Computed values

[r2SCAN+rVV10] GaN(10-10), with one OH on each top Ga and one H on each top N, etch step *NH + HF(g) → F (on 1 Ga) + *NH-H (HF splitting its H-F bond), 0.99 nm² cell (remark: charges from the smooth valence density): net atomic charge of the reacting Ga in the TS from Bader analysis = 1.74 e, net atomic charge of the reacting N in the TS from Bader analysis = -1.59 e, net atomic charge of the reacting F in the TS from Bader analysis = -0.77 e, net atomic charge of the reacting H in the TS from Bader analysis = 0.59 e